crystal  system  theory  electron affinity [eV]  experimental value
trigonal LiNbO3  (11-20) face, 7.7-Å-thick slab  DFT (PBEsol)  4.32  LiNbO3 (R3c): electron affinity = 1.5 eV